Simulation summary

* bare Mo(110), surface Mo atom (bonded to H and 10 Mo; level with the adsorbate-free surface's top heavy atom) beside intact adsorbed Hf(NEt2)4, coverage 0.65 per nm²: r²SCAN on r²SCAN+rVV10 geometries Mo Bader charge (ground state) 0.03 e, final-state Bader charge of Mo, including the core-hole charge -0.41 e